Computed values

Crystal & Space group & Method & Remark & Formation enthalpy [eV atom⁻¹] \\
\hline
MnCu2Ga & P4/mmm & PBEsol & not the ground state & 0.0 \\
orthorhombic Cu2SO & Fmmm & MACE-MPA-0 (machine-learned potential) & - & -0.4 \\
SrCaIr4Ge4 & Cmmm & LDA & - & -0.7 \\
rhombohedral In2Al5P3As4 & R3m & LDA & doubtful: it includes the strain energy of another functional's geometry & -0.4 \\
monoclinic CuCd2InSe4 & Cm & PET-OMat-S (machine-learned potential) & - & -0.5 \\
trigonal W2Si & P-3m1 & HSE06 & - & 0.2 \\
trigonal BaInAlGe2 & P3m1 & HSE06 & doubtful: it includes the strain energy of another functional's geometry & -0.4 \\
cubic Li3TaTe4 & P-43m & PET-OMat-S (machine-learned potential) & - & -0.7 \\